Calculated properties

Task: estimate the r²SCAN + Boltzmann transport result for NiCuSb2 (P-3m1) (remark: this method missed its lab check).
Answer: phonon-limited electrical resistivity along a at 295 K 7.91 μΩ cm, phonon-limited electrical resistivity along c at 295 K 13.6 μΩ cm and directionally averaged electron-phonon resistivity at 295 K 9.19 μΩ cm

Q: What does r²SCAN + Boltzmann transport with electron-phonon scattering give for C<sub>2</sub>CoY (Amm2) (cell setting with a < b < c) (remark: this method missed its lab check)?
A: The phonon-limited electrical resistivity along a at 295 K is 47.5 μΩ cm, the electron-phonon resistivity at 295 K along [010] is 73.7 μΩ cm, the phonon-limited electrical resistivity along c at 295 K is 56.9 μΩ cm, the phonon-limited electrical resistivity at 295 K from the direction-averaged conductivity is 57.5 μΩ cm and the EMFP at 295 K (ρλ product / phonon-limited resistivity) is 4.92 nm.